DFT results

PBEsol predicts that V5Pd (P4/mmm) has a R(589 nm) of 56.80 % and a 193 nm refractive index of 1.007. r²SCAN gives NbVCr4 (F-43m) (1:1 superlattice) a R(589 nm) of 66.86 %, a 193 nm refractive index of 0.933 and an extinction coefficient at 193 nm of 2.736. r²SCAN gives W6SnPb (F4132) (2 + 2 superlattice) a R(589 nm) of 55.95 %, a 589 nm refractive index of 4.657, an extinction coefficient at 589 nm of 3.208, a 193 nm refractive index of 1.835 and an extinction coefficient at 193 nm of 2.438. LDA predicts that Ta4CoNi (Cmme) (1:1 superlattice) has a R(589 nm) of 58.58 %, a 589 nm refractive index of 3.227, an extinction coefficient at 589 nm of 3.647, a 193 nm refractive index of 1.463 and an extinction coefficient at 193 nm of 2.387. r²SCAN gives Ni4Si (Cmmm) a R(589 nm) of 58.05 %, a 589 nm refractive index of 2.477, a 193 nm refractive index of 1.278 and an extinction coefficient at 193 nm of 1.959. r²SCAN gives NiSnN2 (I-42d) (remark: doubtful: a missing or small moment may come from starting with too little spin, or none) a R(589 nm) of 42.66 %, a 589 nm refractive index of 1.715, an extinction coefficient at 589 nm of 2.143, a 193 nm refractive index of 1.510 and an extinction coefficient at 193 nm of 1.513. MS-B86bl gives trigonal BaSi2 (P-3m1) a R(589 nm) of 40.29 %, a 589 nm refractive index of 3.246, an extinction coefficient at 589 nm of 1.928, a 193 nm refractive index of 1.052 and an extinction coefficient at 193 nm of 2.263. PBEsol predicts that ordered Ba0.5Ca0.5Ag2 (Pmma) (2:2 superlattice) has a R(589 nm) of 65.97 %, a 589 nm refractive index of 1.546, an extinction coefficient at 589 nm of 3.419, a 193 nm refractive index of 0.907 and an extinction coefficient at 193 nm of 1.393. PBEsol gives Sr2Ag2AsBi (P3m1) a R(589 nm) of 57.53 %, a 589 nm refractive index of 5.055, an extinction coefficient at 589 nm of 3.308, a 193 nm refractive index of 1.220 and an extinction coefficient at 193 nm of 1.857. LDA predicts that CdTi2Si (R-3m) has a R(589 nm) of 51.78 %, a 589 nm refractive index of 2.965, an extinction coefficient at 589 nm of 2.979, a 193 nm refractive index of 0.823 and an extinction coefficient at 193 nm of 1.972. r²SCAN gives NbNiPd (Pmmn) (2:2 superlattice) a R(589 nm) of 55.35 %, a 589 nm refractive index of 3.962, an extinction coefficient at 589 nm of 3.297, a 193 nm refractive index of 1.038 and an extinction coefficient at 193 nm of 2.420. r2SCAN+rVV10 gives MnPtSe2S2 (P2_1/m) (2:2 superlattice) a R(589 nm) of 43.60 %, a 589 nm refractive index of 3.633, an extinction coefficient at 589 nm of 2.074, a 193 nm refractive index of 1.676 and an extinction coefficient at 193 nm of 1.188. PBEsol predicts that Ta6AlGa (C2/m) (2 + 2 superlattice) has a R(589 nm) of 53.05 %, a 589 nm refractive index of 3.438, an extinction coefficient at 589 nm of 3.097, a 193 nm refractive index of 1.619 and an extinction coefficient at 193 nm of 2.240. r2SCAN+rVV10 predicts that Cr8InGa (P4/m) (1 + 1 superlattice) (remark: not the ground state; doubtful) has a R(589 nm) of 60.57 %, a 589 nm refractive index of 4.925, an extinction coefficient at 589 nm of 3.854, a 193 nm refractive index of 1.546 and an extinction coefficient at 193 nm of 2.106. r2SCAN-L predicts that MoRuCo (P63/mmc) has a R(589 nm) of 68.57 %, a 589 nm refractive index of 5.154, an extinction coefficient at 589 nm of 5.266, a 193 nm refractive index of 0.874 and an extinction coefficient at 193 nm of 2.664. r²SCAN predicts that SnMoO4 (I4_1md) has a R(589 nm) of 11.17 %, a 589 nm refractive index of 2.003, an extinction coefficient at 589 nm of 0.038, a 193 nm refractive index of 2.066 and an extinction coefficient at 193 nm of 0.927. optB86b-vdW predicts that NiIrGe2 (Pmc2_1) (1:1 superlattice) has a R(589 nm) of 50.69 %, a 589 nm refractive index of 3.577, an extinction coefficient at 589 nm of 2.841, a 193 nm refractive index of 1.589 and an extinction coefficient at 193 nm of 2.569. MVS gives IrGe (Pnma) a R(589 nm) of 41.06 %, an extinction coefficient at 589 nm of 1.982, a 193 nm refractive index of 2.555 and an extinction coefficient at 193 nm of 2.247. PBEsol gives BaSrMgZnSi2 (Pm) (2:2 superlattice) a R(589 nm) of 55.88 %, a 589 nm refractive index of 4.173, an extinction coefficient at 589 nm of 3.328, a 193 nm refractive index of 0.690 and an extinction coefficient at 193 nm of 1.755. AM05 predicts that Hg3ZnS2Te2 (P3m1) has a R(589 nm) of 32.14 %, a 589 nm refractive index of 3.405, an extinction coefficient at 589 nm of 0.817, a 193 nm refractive index of 1.710 and an extinction coefficient at 193 nm of 1.881. HSE06+BSE gives SnSiO4 (I41/a) a R(589 nm) of 11.86 % and a 589 nm refractive index of 2.050. evGW@r2SCAN predicts that ordered Mg0.75Zn0.25Se (P-43m) has a R(589 nm) of 12.88 %, a 589 nm refractive index of 2.119, an extinction coefficient at 589 nm of 0.000, a 193 nm refractive index of 3.056 and an extinction coefficient at 193 nm of 0.704. r²SCAN predicts that CdNiSn2N4 (P222_1) (2:2 superlattice) has a R(589 nm) of 23.92 %, a 589 nm refractive index of 2.646, an extinction coefficient at 589 nm of 0.786, a 193 nm refractive index of 2.120 and an extinction coefficient at 193 nm of 1.089. LDA gives YbPtPb2 (P4/mmm) a R(589 nm) of 70.02 %, a 589 nm refractive index of 2.035, an extinction coefficient at 589 nm of 4.235, a 193 nm refractive index of 1.292 and an extinction coefficient at 193 nm of 1.933.